{"compound": "LaAlAs2O6", "space_group": "R-3, #148", "method": "MACE-MPA-0 (machine-learned potential)", "volume [Å³/atom]": 13.0}
{"compound": "Nb5Mn4Ru", "space_group": "P4/mmm, #123", "method": "r2SCAN", "lattice constant a [Å]": 3.070, "lattice constant c [Å]": 15.41, "density [g/cm³]": 8.979, "mean distance to the nearest neighbour [Å]": 2.644}
{"compound": "Sc2FeGa4Ge2", "space_group": "I4/mmm", "method": "PBEsol", "volume [Å³/atom]": 16.7}
{"compound": "CuGa2PS2", "space_group": "I-4m2, #119", "system": "[001] axis strained uniaxially by +3%", "method": "TM", "hole mass (harmonic mean over directions) [m_e]": 0.372, "energy relative to the unstrained cell [meV/atom]": 3.201, "uniaxial stress, positive in tension [GPa]": 1.853}
{"compound": "TiRuBi2O8", "space_group": "Amm2, #38", "method": "LDA", "calculated band gap [eV]": 0.00}
{"compound": "Ta2W5", "space_group": "C2/m, #12", "method": "PBEsol", "density of states within about 0.2 eV of the Fermi level [states/eV per atom]": 0.402}
{"compound": "ordered Zr2Te2.5S0.5", "space_group": "C2/m, #12", "method": "HSE06", "calculated band gap [eV]": 0.00}
{"compound": "Nb2W3", "space_group": "R-3m, #166", "method": "HSE12", "density of states within about 0.2 eV of the Fermi level [states/eV per atom]": 0.382}
{"compound": "Fe6Mg2SnPb3", "space_group": "Imm2, #44", "system": "under an applied pressure of 9 GPa", "method": "MACE-MPA-0 (machine-learned potential)", "volume [Å³/atom]": 17.5}
{"compound": "Ba2ScTaO6", "space_group": "P4/mmm", "system": "-1.5% uniaxial strain along [001], other dimensions held", "method": "PBEsol", "mean distance to the nearest neighbour [Å]": 2.155, "shortest distance from O to its first shell of neighbours [Å]": 1.934, "longest distance from O to its first shell of neighbours [Å]": 2.143}
{"compound": "PbSrSTe", "space_group": "R3m, #160", "method": "HSE06", "calculated smallest direct gap [eV]": 2.297, "hole mass (harmonic mean over directions) [m_e]": 0.574, "shear modulus (Hill average) [GPa]": 24.16, "Young's modulus (Hill average) [GPa]": 61.00, "elastic constant C11 [GPa]": 72.21, "elastic constant C12 [GPa]": 25.93}
{"compound": "TaNbMn", "space_group": "Imma, #74", "system": "ferromagnetic", "method": "PBEsol", "lattice constant a [Å]": 5.126, "lattice constant b [Å]": 5.261, "lattice constant c [Å]": 6.892, "density [g/cm³]": 11.75, "mean distance to the nearest neighbour [Å]": 2.623}
{"compound": "Hf2Zr2RuRh3", "space_group": "P1, #1", "method": "PBEsol", "calculated band gap [eV]": 0.00}
{"compound": "Pt2NiAl3", "space_group": "P-4m2, #115", "system": "under an applied pressure of 16 GPa", "method": "HSE06", "density of states within about 0.2 eV of the Fermi level [states/eV per atom]": 0.334}
{"compound": "Y4Zn2Al", "space_group": "R-3m, #166", "method": "MACE-MPA-0 (machine-learned potential)", "formation energy [eV/atom]": -0.24}
{"compound": "WCo4Au4", "space_group": "Cm, #8", "method": "r2SCAN", "remark": "doubtful", "volume [Å³/atom]": 14.7}
{"compound": "Ni2PdAl", "space_group": "P4/mmm", "system": "on the lattice of PdPt2Al", "method": "OFR2", "net magnetic moment [μB/atom]": 0.20}
{"compound": "Fe9Co2Mn", "space_group": "P4/mmm, #123", "method": "SevenNet-0 (machine-learned potential)", "elastic constant C44 [GPa]": 111.3, "Poisson's ratio (Hill average)": 0.416, "longitudinal speed of sound in a polycrystal [km/s]": 6.024, "transverse speed of sound in a polycrystal [km/s]": 2.283, "elastic Debye temperature [K]": 342.1}
{"compound": "Mg4IrPtAl2", "space_group": "P-6m2, #187", "method": "LAK", "density of states within about 0.2 eV of the Fermi level [states/eV per atom]": 0.426}
{"compound": "Pt7Ag", "space_group": "Fm-3m, #225", "method": "HSE06", "volume [Å³/atom]": 15.3}
{"compound": "stannite-type copper cadmium tin selenide", "method": "r2SCAN", "reflectance at 589 nm [%]": 23.94, "refractive index at 589 nm": 2.653, "extinction coefficient at 589 nm": 0.779, "refractive index at 193 nm": 2.172, "extinction coefficient at 193 nm": 1.884}
{"compound": "Mg4La2AuAg", "space_group": "Amm2, #38", "method": "PBEsol", "density of states within about 0.4 eV of the Fermi level [states/eV per atom]": 0.644}
{"compound": "HfV2C2", "space_group": "R-3m", "system": "-3% uniaxial strain along [11-20]", "method": "PBEsol", "volume [Å³/atom]": 11.2}
{"compound": "MgHg2ZnTe4", "space_group": "Pmm2", "system": "-3% uniaxial strain along [001]", "method": "HSE06", "lattice constant a [Å]": 4.600, "lattice constant b [Å]": 9.232, "lattice constant c [Å]": 6.218, "density [g/cm³]": 6.296, "mean distance to the nearest neighbour [Å]": 2.732, "shortest distance from Te to its first shell of neighbours [Å]": 2.659}